Relaxed structures from a DFT study of Fe on Al's site in LaAlO3 (R-3c)

They can include metastable forms and reference structures, such as a clean host or a free molecule. Learned potentials proposed many of the starting structures, and made any amorphous part.

A periodic cell (Al31FeLa32O96, charge +1, net moment 2 μB), relaxed in HSE06:
160
Lattice="0 0 -13.0697 0 -12.3752 4.3566 -10.7172 6.1876 4.3566" pbc="T T T"
O -1.42 -0.612 -11.966
O -0.182 -4.653 -9.784
La -2.672 -4.636 -9.797
O -1.259 -2.182 -9.804
La -5.356 0.002 -9.799
O -2.852 -0.007 -9.789
La -0.025 -0.015 -9.804
Al -0.002 -3.095 -8.713
O -1.43 -8.657 -7.624
O -4.105 -8.338 -7.612
La -5.36 -6.186 -7.618
O -2.491 -6.178 -7.638
O -4.106 -4.018 -7.633
O -6.785 -3.706 -7.617
O -1.423 -3.702 -7.609
La -8.037 -1.543 -7.618
O -5.18 -1.54 -7.637
La -2.686 -1.548 -7.621
O -6.784 0.626 -7.624
O -1.418 0.628 -7.619
O -9.465 0.94 -7.607
O -4.103 0.934 -7.617
O -7.849 3.099 -7.641
La -5.353 3.089 -7.631
O -9.456 5.268 -7.617
Al -0.025 -9.273 -6.552
Al -8.035 4.619 -6.55
Al -2.68 -4.643 -6.537
Al -5.359 0.001 -6.536
Al -0.019 -0.013 -6.52
O -3.925 -9.908 -5.452
O -3.937 -5.579 -5.461
La -5.358 -3.093 -5.452
O -6.614 -0.935 -5.452
O -1.257 -0.945 -5.455
O -9.292 3.706 -5.461
O -1.232 -10.216 -5.447
O -0.166 -7.761 -5.428
O -5.543 -7.744 -5.43
La -2.684 -7.731 -5.447
O -6.615 -5.269 -5.446
O -1.254 -5.278 -5.446
O -8.217 -3.103 -5.429
O -2.866 -3.106 -5.433
La -0.004 -3.103 -5.44
O -9.296 -0.635 -5.439
O -3.933 -0.624 -5.449
La -8.04 1.538 -5.449
O -5.541 1.543 -5.436
La -2.686 1.549 -5.442
Al -2.676 -10.828 -4.356
Al -10.714 -6.185 -4.351
Al -5.359 -6.187 -4.358
Al -8.036 -1.55 -4.35
Al -2.68 -1.546 -4.357
O -2.503 -9.273 -3.278
La -0.021 -9.262 -3.251
O -4.104 -7.103 -3.266
O -1.419 -6.806 -3.257
O -10.521 -4.631 -3.258
La -8.029 -4.643 -3.287
O -5.177 -4.626 -3.279
La -2.674 -4.641 -3.271
O -6.782 -2.471 -3.255
O -1.427 -2.467 -3.264
O -4.103 -2.147 -3.258
La -10.715 0.005 -3.27
O -7.859 0.006 -3.276
La -5.356 0.012 -3.273
O -2.494 0.015 -3.28
La -0.002 0.001 -3.261
O -9.46 2.182 -3.267
O -4.105 2.186 -3.267
O -6.782 2.481 -3.257
La -8.05 4.612 -3.267
O -10.534 4.659 -3.286
O -6.784 -6.794 -3.247
O -9.456 -2.172 -3.234
Al -2.68 -7.733 -2.178
Al -5.341 -3.079 -2.194
Al -0.001 -3.092 -2.178
Al -8.039 1.548 -2.178
O -0.183 -10.841 -1.078
O -3.941 -8.661 -1.1
O -6.623 -8.353 -1.088
O -1.256 -8.364 -1.091
O -8.256 -6.187 -1.057
La -5.339 -6.205 -1.106
O -2.857 -6.194 -1.079
La -0.007 -6.181 -1.083
O -6.617 -4.071 -1.102
O -1.257 -4.026 -1.097
O -9.235 -3.734 -1.056
O -3.941 -3.72 -1.094
O -5.544 -1.563 -1.071
O -0.18 -1.551 -1.077
La -8.027 -1.516 -1.09
La -2.674 -1.544 -1.092
O -9.295 0.615 -1.1
O -3.937 0.61 -1.105
O -6.617 0.914 -1.09
O -8.218 3.089 -1.081
La -5.362 3.091 -1.087
Al -5.363 -9.276 -0.002
Al -0.001 -9.28 0.001
Fe -8.039 -4.64 0
Al -2.684 -4.639 -0.001
Al -10.714 -0.003 0.001
Al -5.358 0.003 0
O -1.423 -9.888 1.104
O -5.194 -7.706 1.071
La -2.676 -7.736 1.09
O -1.435 -5.559 1.095
O -6.842 -5.545 1.055
O -4.128 -5.251 1.09
O -9.46 -5.208 1.101
O -7.821 -3.092 1.056
La -5.335 -3.076 1.091
O -2.508 -3.084 1.075
La -0.004 -3.094 1.086
O -9.454 -0.926 1.088
O -4.101 -0.909 1.091
O -6.785 -0.61 1.104
La -2.688 1.545 1.084
O -10.536 1.553 1.079
La -8.037 1.558 1.092
O -5.178 1.561 1.071
O -6.781 3.731 1.082
O -9.464 4.031 1.095
Al -2.68 -10.824 2.18
Al -5.335 -6.193 2.195
Al -0.003 -6.189 2.18
Al -8.042 -1.523 2.194
Al -2.68 -1.546 2.178
O -6.622 -7.108 3.234
O -9.293 -2.486 3.246
O -1.254 -11.449 3.276
O -2.869 -9.289 3.281
La 0 -9.281 3.261
O -1.255 -7.129 3.255
O -9.295 -6.809 3.255
O -3.93 -6.81 3.267
La -8.048 -4.637 3.286
O -5.556 -4.648 3.257
O -3.94 -2.479 3.253
O -6.621 -2.173 3.26
O -8.228 -0.003 3.284
O -6.612 2.156 3.25
O -9.293 2.47 3.267
La -8.04 4.639 3.261
Al -8.041 -7.729 4.35
Al -2.68 -7.733 4.356
Al -5.363 -3.094 4.351
Al -8.039 1.548 4.356
O -7.86 -6.176 5.429
O -9.462 -4.01 5.446
O -10.534 -1.535 5.429
Al -5.357 -9.278 6.532
Al -8.039 -4.64 6.535
O -9.293 -5.573 7.616

A periodic cell (Al31FeLa32O96, net moment 5 μB), relaxed in HSE06:
160
Lattice="0 0 -13.0697 0 -12.3752 4.3566 -10.7172 6.1876 4.3566" pbc="T T T"
O -1.241 -7.13 -9.799
O -0.191 -4.651 -9.791
La -2.678 -4.637 -9.8
O -3.929 -2.476 -9.8
O -1.25 -2.168 -9.806
La -5.355 0.004 -9.798
O -2.856 -0.001 -9.801
La -0.021 -0.008 -9.804
O -6.601 2.151 -9.799
Al -5.36 -3.091 -8.71
Al -0.002 -3.098 -8.714
Al -2.685 1.546 -8.711
O -1.448 -8.675 -7.622
La -5.362 -6.186 -7.621
O -2.49 -6.187 -7.625
La -0.003 -6.181 -7.627
O -4.111 -4.027 -7.624
O -1.434 -3.706 -7.622
O -5.172 -1.551 -7.612
La -2.686 -1.551 -7.619
La -8.04 -1.548 -7.621
O -6.8 0.607 -7.618
O -1.463 0.607 -7.604
O -4.127 0.936 -7.634
O -7.844 3.09 -7.629
O -9.475 5.235 -7.644
Al -0.017 -9.267 -6.548
Al -2.681 -4.641 -6.534
Al -5.36 0 -6.533
Al -0.022 -0.007 -6.52
Al -8.043 4.62 -6.548
O -3.924 -9.897 -5.453
O -0.203 -7.717 -5.457
O -3.927 -5.582 -5.455
O -9.276 -0.612 -5.461
O -9.291 3.68 -5.457
O -1.246 -10.215 -5.435
O -5.541 -7.74 -5.438
La -2.686 -7.732 -5.449
O -9.286 -5.569 -5.443
O -6.608 -5.26 -5.449
O -1.251 -5.245 -5.441
O -8.215 -3.096 -5.443
La -5.361 -3.094 -5.446
O -2.872 -3.095 -5.443
La 0.001 -3.097 -5.443
O -6.602 -0.932 -5.437
O -1.244 -0.949 -5.439
O -3.92 -0.607 -5.449
La -8.037 1.541 -5.448
O -5.541 1.547 -5.446
La -2.685 1.549 -5.441
Al -5.358 -6.186 -4.358
Al -0.005 -6.184 -4.357
Al -8.041 -1.545 -4.358
Al -2.681 -1.547 -4.356
Al -5.357 3.091 -4.354
La -5.356 -9.281 -3.269
O -2.506 -9.279 -3.268
La -0.019 -9.267 -3.264
O -4.113 -7.114 -3.261
O -6.79 -6.796 -3.267
O -1.433 -6.806 -3.267
O -10.536 -4.645 -3.266
La -8.04 -4.64 -3.277
O -5.159 -4.63 -3.293
La -2.676 -4.642 -3.27
O -6.8 -2.477 -3.259
O -1.441 -2.486 -3.262
O -9.492 -2.147 -3.295
O -4.117 -2.144 -3.272
O -7.863 0.001 -3.266
La -5.362 0.005 -3.268
O -2.489 0.001 -3.268
O -9.47 2.167 -3.261
O -4.11 2.152 -3.27
O -6.791 2.475 -3.268
O -10.537 4.642 -3.275
La -8.042 4.62 -3.264
Al -2.681 -7.734 -2.177
Al -5.34 -3.086 -2.191
Al -0.001 -3.093 -2.178
Al -8.039 1.547 -2.177
Al -2.68 1.547 -2.177
O -0.202 -10.839 -1.061
O -3.929 -8.663 -1.088
O -6.605 -8.351 -1.086
O -1.249 -8.355 -1.094
O -8.264 -6.244 -1.122
La -5.342 -6.201 -1.091
O -2.855 -6.189 -1.087
La -0.005 -6.187 -1.086
O -6.535 -4.038 -1.122
O -1.234 -4.029 -1.077
O -3.898 -3.7 -1.107
O -9.309 -3.645 -1.13
La -8.036 -1.525 -1.091
O -5.541 -1.548 -1.08
La -2.675 -1.542 -1.092
O -0.189 -1.543 -1.099
O -9.288 0.62 -1.086
O -3.927 0.613 -1.09
O -6.608 0.927 -1.094
O -8.215 3.093 -1.088
La -5.358 3.088 -1.085
Al -0.004 -9.282 0.003
Fe -8.039 -4.64 0.001
Al -2.677 -4.639 -0.001
Al -5.359 0.005 0.003
Al -0.001 -0.002 -0.001
Al -8.037 4.64 0.003
La 0 -12.374 1.092
O -1.434 -9.886 1.1
O -5.159 -7.752 1.102
La -2.675 -7.735 1.094
O -6.77 -5.636 1.132
O -1.437 -5.571 1.098
O -4.115 -5.254 1.081
O -9.543 -5.243 1.123
La -5.34 -3.085 1.092
O -2.505 -3.092 1.09
La -0.006 -3.096 1.087
O -7.815 -3.037 1.124
O -9.474 -0.93 1.088
O -4.111 -0.925 1.095
O -6.788 -0.585 1.103
O -1.433 -0.618 1.089
O -10.538 1.547 1.092
La -2.683 1.544 1.088
La -8.041 1.554 1.094
O -5.171 1.558 1.08
O -6.802 3.706 1.107
O -9.477 4.026 1.082
Al -5.344 -6.201 2.194
Al -0.001 -6.187 2.179
Al -8.035 -1.525 2.194
Al -2.681 -1.547 2.179
Al -5.36 3.094 2.18
O -1.25 -11.442 3.269
O -2.871 -9.282 3.27
La 0 -9.282 3.267
O -6.586 -7.134 3.297
O -9.278 -6.804 3.261
O -3.913 -6.794 3.267
La -8.039 -4.64 3.279
O -5.542 -4.636 3.268
O -9.289 -2.485 3.268
O -6.604 -2.141 3.289
O -8.235 0.004 3.274
O -9.279 2.487 3.263
Al -2.681 -7.734 4.357
Al -8.039 1.547 4.358
O -4.12 -8.338 5.444
O -7.863 -6.185 5.445
O -6.792 -3.712 5.445
O -10.537 -1.541 5.439
O -9.478 0.943 5.445
O -9.47 -4.021 5.451
Al -8.039 -4.64 6.536
La -8.039 -7.732 7.623

A periodic cell (Al31FeLa32O96, charge -1, net moment 4 μB), relaxed in HSE06:
160
Lattice="0 0 -13.0697 0 -12.3752 4.3566 -10.7172 6.1876 4.3566" pbc="T T T"
La -2.676 1.539 -11.977
O -0.203 -4.665 -9.78
O -1.249 -2.169 -9.809
La -5.353 0 -9.801
O -2.864 -0.003 -9.798
Al -0.005 -3.102 -8.717
Al -2.691 1.545 -8.709
O -9.473 5.225 -7.657
O -1.456 -8.681 -7.621
O -4.125 -8.32 -7.621
O -2.477 -6.183 -7.633
La -0.001 -6.178 -7.628
O -4.111 -4.027 -7.628
O -6.787 -3.71 -7.621
O -1.438 -3.701 -7.619
La -2.69 -1.556 -7.623
O -5.168 -1.549 -7.615
O -6.809 0.602 -7.613
O -1.503 0.598 -7.583
O -4.145 0.947 -7.64
O -9.482 0.96 -7.623
O -7.83 3.094 -7.64
Al -0.024 -9.257 -6.552
Al -8.044 4.608 -6.551
Al -2.682 -4.641 -6.537
Al -5.361 -0.001 -6.536
Al -0.039 -0.011 -6.512
O -3.923 -9.897 -5.459
O -0.227 -7.697 -5.466
O -3.925 -5.597 -5.472
O -6.606 -5.271 -5.459
O -9.269 -0.612 -5.476
O -3.913 -0.603 -5.457
La -8.033 1.534 -5.45
O -9.296 3.641 -5.474
O -1.254 -10.22 -5.433
La -8.038 -7.718 -5.443
O -5.545 -7.748 -5.426
La -2.691 -7.733 -5.449
O -1.252 -5.233 -5.44
La -10.703 -3.101 -5.443
O -8.208 -3.097 -5.44
La -5.371 -3.101 -5.448
O -2.884 -3.099 -5.439
O -1.241 -0.968 -5.439
O -6.596 -0.936 -5.439
O -5.541 1.539 -5.441
La -2.688 1.551 -5.442
Al -10.713 -6.188 -4.355
Al -5.356 -6.183 -4.361
Al -0.007 -6.179 -4.36
Al -8.041 -1.546 -4.361
Al -2.68 -1.546 -4.357
Al -5.353 3.087 -4.353
La -5.353 -9.274 -3.267
O -2.507 -9.274 -3.274
La -0.003 -9.275 -3.282
O -4.108 -7.108 -3.263
O -6.782 -6.786 -3.26
O -1.433 -6.796 -3.264
O -10.533 -4.643 -3.267
O -5.135 -4.612 -3.332
La -2.672 -4.643 -3.272
O -6.801 -2.464 -3.257
O -1.447 -2.489 -3.256
O -9.506 -2.131 -3.314
O -4.119 -2.124 -3.275
O -7.864 0.01 -3.279
La -5.367 0.004 -3.267
O -2.475 0.007 -3.274
O -4.108 2.141 -3.273
O -9.475 2.168 -3.256
O -6.791 2.48 -3.266
O -10.542 4.637 -3.283
La -8.042 4.636 -3.281
La -8.031 -4.634 -3.194
Al -2.68 -7.734 -2.178
Al -5.321 -3.081 -2.201
Al -8.038 1.548 -2.178
O -6.46 -4.037 -1.154
O -3.926 -8.671 -1.093
O -6.597 -8.365 -1.089
O -1.252 -8.359 -1.094
O -8.28 -6.309 -1.123
La -10.71 -6.181 -1.061
La -5.357 -6.192 -1.075
O -2.853 -6.193 -1.083
La -0.006 -6.194 -1.089
O -1.214 -4.04 -1.073
O -3.857 -3.69 -1.13
O -9.341 -3.594 -1.148
La -8.035 -1.54 -1.076
O -5.535 -1.541 -1.073
La -2.67 -1.536 -1.091
O -0.192 -1.544 -1.099
O -9.286 0.616 -1.091
O -3.922 0.609 -1.094
O -6.602 0.927 -1.101
La -10.709 3.091 -1.09
O -8.213 3.085 -1.078
La -5.359 3.086 -1.086
O -0.225 -10.855 -1.025
Al -0.004 -9.284 0.004
Fe -8.038 -4.64 0
Al -2.668 -4.637 -0.004
Al -5.354 0.01 0.003
O -1.435 -9.87 1.116
O -5.133 -7.77 1.109
La -2.669 -7.734 1.093
O -6.736 -5.686 1.148
O -1.437 -5.571 1.102
O -4.106 -5.247 1.076
La -5.367 -3.099 1.061
O -2.496 -3.089 1.085
La -0.007 -3.092 1.088
O -7.797 -2.971 1.123
O -9.48 -0.914 1.088
O -4.111 -0.923 1.096
O -1.433 -0.614 1.088
O -6.781 -0.545 1.118
O -10.536 1.556 1.084
La -8.044 1.561 1.093
O -5.157 1.573 1.066
O -6.808 3.707 1.119
O -9.481 4.031 1.082
O -9.617 -5.242 1.154
Al -2.678 -10.826 2.181
Al -5.335 -6.211 2.195
Al 0 -6.188 2.177
Al -8.033 -1.512 2.194
Al -2.68 -1.546 2.178
Al -10.716 3.096 2.179
La -8.046 -4.646 3.194
O -1.249 -11.44 3.271
O -2.883 -9.284 3.276
O -6.571 -7.149 3.314
O -1.235 -7.147 3.264
O -9.276 -6.816 3.257
O -3.903 -6.787 3.264
O -5.544 -4.636 3.267
La -2.683 -4.631 3.264
O -9.295 -2.493 3.26
O -3.927 -2.478 3.268
O -6.604 -2.129 3.3
O -8.247 0.001 3.283
O -6.595 2.136 3.266
O -9.268 2.493 3.256
Al -8.036 -7.734 4.36
Al -2.68 -7.734 4.356
Al -5.364 -3.092 4.354
Al -8.038 1.548 4.356
La -10.706 -6.179 5.448
O -7.869 -6.183 5.44
La -5.374 -6.178 5.443
La -8.039 -1.562 5.442
O -10.532 -1.531 5.426
O -9.471 -4.009 5.459
Al -5.36 -9.279 6.536
Al -8.038 -4.64 6.535
O -9.29 -5.57 7.621

A periodic cell (Al31FeLa32O96, charge +1, net moment 2 μB), relaxed in DD-r2SCAN (22.6% exact exchange):
160
Lattice="0 0 -13.0462 0 -12.3347 4.3487 -10.6821 6.1673 4.3487" pbc="T T T"
O -1.397 -0.642 -11.943
La -2.665 -4.623 -9.779
O -0.145 -4.638 -9.766
O -1.273 -2.207 -9.786
La -5.339 0.003 -9.781
O -2.807 -0.009 -9.769
La -0.023 -0.017 -9.786
Al -0.002 -3.085 -8.697
O -1.406 -8.594 -7.609
O -4.073 -8.345 -7.597
La -5.343 -6.167 -7.603
O -2.523 -6.158 -7.624
La 0 -6.164 -7.611
O -4.075 -3.972 -7.617
O -6.745 -3.726 -7.601
O -1.4 -3.723 -7.594
La -8.012 -1.538 -7.603
O -5.201 -1.535 -7.624
La -2.678 -1.544 -7.607
O -6.743 0.657 -7.608
O -1.395 0.659 -7.604
O -9.416 0.903 -7.593
O -4.071 0.899 -7.6
O -7.864 3.089 -7.627
La -5.337 3.078 -7.615
O -9.407 5.284 -7.601
Al -0.025 -9.243 -6.539
Al -2.672 -4.628 -6.524
Al -5.342 0 -6.523
Al -0.02 -0.013 -6.507
Al -8.01 4.603 -6.538
O -3.943 -5.529 -5.45
O -1.247 -10.154 -5.438
O -3.932 -9.91 -5.441
O -5.487 -7.72 -5.419
La -2.676 -7.706 -5.435
O -0.129 -7.737 -5.416
O -6.613 -5.286 -5.436
O -1.269 -5.295 -5.437
O -8.154 -3.095 -5.417
La -5.34 -3.083 -5.442
O -2.818 -3.098 -5.422
La -0.005 -3.092 -5.43
O -6.612 -0.901 -5.443
O -1.273 -0.909 -5.445
O -9.286 -0.667 -5.428
O -3.94 -0.658 -5.439
La -8.014 1.532 -5.437
O -5.486 1.536 -5.423
La -2.678 1.542 -5.432
O -9.281 3.725 -5.45
Al -2.667 -10.793 -4.347
Al -10.679 -6.166 -4.343
Al -5.342 -6.168 -4.349
Al -8.011 -1.546 -4.342
Al -2.672 -1.542 -4.348
O -2.53 -9.243 -3.273
O -4.072 -7.047 -3.259
O -10.524 -4.616 -3.253
La -8.004 -4.629 -3.282
O -5.199 -4.612 -3.273
La -2.666 -4.626 -3.264
O -1.404 -2.426 -3.257
O -4.07 -2.174 -3.251
O -7.871 0.007 -3.27
La -5.339 0.009 -3.266
O -2.526 0.014 -3.274
La -0.004 0 -3.254
O -9.411 2.206 -3.259
O -4.074 2.212 -3.258
O -10.537 4.643 -3.278
La -8.024 4.597 -3.258
La -0.021 -9.235 -3.244
O -6.745 -6.804 -3.24
O -1.397 -6.815 -3.249
O -6.742 -2.43 -3.248
O -9.406 -2.197 -3.227
O -6.742 2.442 -3.249
Al -2.672 -7.709 -2.173
Al -5.324 -3.07 -2.189
Al -0.001 -3.083 -2.173
Al -8.013 1.542 -2.173
O -0.145 -10.806 -1.074
O -3.946 -8.603 -1.098
O -6.62 -8.361 -1.087
O -1.271 -8.371 -1.088
O -8.184 -6.169 -1.054
La -5.323 -6.183 -1.103
O -2.813 -6.175 -1.074
La -0.006 -6.161 -1.081
O -6.616 -4.02 -1.097
O -1.273 -3.983 -1.095
O -9.228 -3.758 -1.052
O -3.948 -3.742 -1.092
O -5.489 -1.559 -1.068
La -8.002 -1.513 -1.088
La -2.665 -1.539 -1.088
O -0.142 -1.548 -1.072
O -9.283 0.642 -1.098
O -3.943 0.64 -1.101
O -6.615 0.878 -1.088
O -8.155 3.077 -1.077
La -5.343 3.08 -1.084
Al -0.002 -9.25 0.002
Al -5.346 -9.247 -0.001
Fe -8.013 -4.625 0.001
Al -2.677 -4.625 0
Al -10.68 -0.004 0.003
Al -5.341 0.002 0.001
O -1.4 -9.889 1.103
O -5.215 -7.681 1.069
La -2.668 -7.712 1.089
O -6.798 -5.493 1.053
O -1.412 -5.508 1.094
O -4.096 -5.264 1.091
O -9.41 -5.231 1.099
O -7.841 -3.082 1.056
La -5.321 -3.067 1.091
O -2.537 -3.074 1.074
La -0.005 -3.086 1.085
O -9.406 -0.89 1.089
O -4.07 -0.876 1.09
O -6.745 -0.641 1.103
O -10.54 1.548 1.076
La -2.679 1.539 1.084
La -8.012 1.552 1.091
O -5.199 1.555 1.07
O -6.74 3.751 1.082
O -9.414 3.985 1.096
Al -2.672 -10.79 2.177
Al -5.319 -6.175 2.192
Al -0.004 -6.169 2.177
Al -8.016 -1.519 2.191
Al -2.672 -1.542 2.175
O -6.62 -7.054 3.229
O -1.271 -7.073 3.25
O -9.281 -2.446 3.242
O -3.946 -2.441 3.247
O -6.61 2.181 3.246
O -1.269 -11.446 3.27
O -2.821 -9.26 3.278
La -0.001 -9.251 3.257
O -9.284 -6.821 3.25
O -3.938 -6.824 3.262
La -8.022 -4.622 3.284
O -5.502 -4.634 3.254
O -6.619 -2.2 3.255
O -8.162 -0.005 3.281
O -9.283 2.427 3.261
La -8.014 4.622 3.256
Al -8.015 -7.705 4.344
Al -2.672 -7.709 4.35
Al -5.346 -3.084 4.345
Al -8.013 1.542 4.35
O -7.872 -6.156 5.419
O -9.413 -3.965 5.438
O -10.539 -1.531 5.421
Al -5.34 -9.249 6.522
Al -8.013 -4.625 6.524
O -9.281 -5.525 7.603

A periodic cell (Al31FeLa32O96, net moment 5 μB), relaxed in DD-r2SCAN (22.6% exact exchange):
160
Lattice="0 0 -13.0462 0 -12.3347 4.3487 -10.6821 6.1673 4.3487" pbc="T T T"
La -2.67 -4.623 -9.782
O -0.157 -4.634 -9.777
O -1.264 -2.187 -9.785
La -5.339 0.004 -9.781
O -2.817 -0.001 -9.785
La -0.019 -0.007 -9.787
Al -5.342 -3.081 -8.694
Al -0.002 -3.087 -8.698
Al -2.676 1.541 -8.695
O -1.422 -8.616 -7.612
La -5.343 -6.166 -7.607
O -2.516 -6.167 -7.61
La -0.003 -6.162 -7.612
O -4.08 -3.984 -7.611
O -1.411 -3.725 -7.608
La -8.013 -1.542 -7.607
O -5.188 -1.545 -7.6
La -2.676 -1.545 -7.607
O -6.757 0.635 -7.608
O -1.437 0.634 -7.596
O -4.093 0.903 -7.616
O -7.853 3.079 -7.614
La -5.339 3.083 -7.611
O -9.426 5.248 -7.63
Al -0.018 -9.237 -6.536
Al -2.672 -4.625 -6.522
Al -5.342 0 -6.522
Al -0.021 -0.007 -6.508
Al -8.016 4.605 -6.536
O -1.264 -10.151 -5.43
O -3.932 -9.893 -5.438
O -5.49 -7.712 -5.431
La -2.677 -7.707 -5.438
O -0.169 -7.692 -5.446
O -9.274 -5.522 -5.435
O -3.932 -5.533 -5.445
O -6.605 -5.27 -5.437
O -1.265 -5.257 -5.43
O -8.158 -3.085 -5.435
La -5.343 -3.083 -5.437
O -2.828 -3.084 -5.434
La 0 -3.086 -5.433
O -6.6 -0.898 -5.431
O -1.26 -0.913 -5.431
O -9.266 -0.639 -5.446
O -3.928 -0.636 -5.436
La -8.011 1.537 -5.437
O -5.491 1.542 -5.437
La -2.676 1.543 -5.432
O -9.278 3.7 -5.447
Al -5.34 -6.166 -4.35
Al -8.015 -1.54 -4.35
Al -0.004 -6.164 -4.349
Al -2.672 -1.542 -4.348
Al -5.339 3.081 -4.347
O -2.528 -9.25 -3.261
La -0.017 -9.239 -3.257
O -4.081 -7.064 -3.258
O -6.749 -6.806 -3.262
O -1.411 -6.812 -3.26
O -10.535 -4.629 -3.261
La -8.013 -4.625 -3.273
O -5.176 -4.618 -3.283
La -2.667 -4.626 -3.264
O -6.757 -2.439 -3.26
O -1.416 -2.448 -3.259
O -9.439 -2.171 -3.283
O -4.083 -2.17 -3.265
O -7.868 0.001 -3.26
La -5.343 0.004 -3.262
O -2.515 0.001 -3.261
La 0 0 -3.258
O -9.421 2.187 -3.258
O -4.079 2.174 -3.266
O -6.751 2.439 -3.261
O -10.536 4.624 -3.265
La -8.015 4.607 -3.257
Al -2.672 -7.709 -2.173
Al -5.322 -3.076 -2.188
Al -0.001 -3.083 -2.174
Al -8.013 1.542 -2.173
Al -2.671 1.542 -2.173
O -0.168 -10.8 -1.064
O -3.933 -8.606 -1.087
O -6.601 -8.353 -1.083
O -1.263 -8.354 -1.088
O -8.198 -6.222 -1.122
La -5.327 -6.179 -1.09
O -2.816 -6.168 -1.086
La -0.004 -6.166 -1.085
O -6.537 -3.988 -1.123
O -1.251 -3.986 -1.079
O -9.302 -3.667 -1.125
O -3.907 -3.718 -1.099
La -8.01 -1.522 -1.09
O -5.49 -1.54 -1.082
La -2.668 -1.538 -1.089
O -0.156 -1.538 -1.096
O -9.274 0.646 -1.086
O -3.932 0.642 -1.088
O -6.605 0.897 -1.089
O -8.158 3.083 -1.087
La -5.341 3.08 -1.083
Al -0.004 -9.251 0.004
Fe -8.013 -4.625 0.001
Al -2.668 -4.624 0
Al -5.342 0.005 0.002
Al -0.002 -0.002 -0.002
Al -8.011 4.624 0.004
O -1.411 -9.885 1.098
O -5.175 -7.726 1.1
La -2.667 -7.71 1.091
O -6.724 -5.584 1.127
O -1.412 -5.525 1.092
O -9.489 -5.262 1.124
O -4.08 -5.266 1.083
La -5.324 -3.076 1.091
O -2.527 -3.083 1.089
La -0.005 -3.087 1.085
O -7.828 -3.028 1.124
O -9.425 -0.897 1.085
O -4.08 -0.896 1.09
O -6.748 -0.616 1.1
O -1.41 -0.645 1.089
O -10.535 1.542 1.09
La -8.014 1.548 1.091
La -2.674 1.54 1.086
O -5.187 1.55 1.081
O -6.759 3.723 1.1
O -9.426 3.982 1.084
Al -5.326 -6.181 2.19
Al -0.001 -6.167 2.175
Al -8.009 -1.52 2.19
Al -2.672 -1.542 2.175
Al -5.343 3.084 2.176
O -1.264 -11.434 3.265
O -2.828 -9.251 3.263
La -0.001 -9.251 3.26
O -6.587 -7.08 3.285
O -1.257 -7.075 3.263
O -9.269 -6.812 3.262
O -3.921 -6.802 3.265
La -8.013 -4.625 3.275
O -5.491 -4.621 3.264
O -9.277 -2.444 3.263
O -3.933 -2.439 3.262
O -6.6 -2.164 3.283
O -8.173 0.005 3.267
O -6.599 2.177 3.263
O -9.269 2.449 3.261
La -8.012 4.627 3.26
Al -2.672 -7.709 4.35
Al -8.013 1.542 4.35
O -4.086 -8.343 5.436
O -7.868 -6.166 5.437
O -9.421 -3.98 5.438
O -6.752 -3.729 5.437
O -10.535 -1.538 5.433
O -9.427 0.907 5.436
Al -8.013 -4.625 6.524
